Calculated properties

HfVSi (P4/nmm), (110) surface
functional: r²SCAN
surface energy per unit area: 2.55 J/m2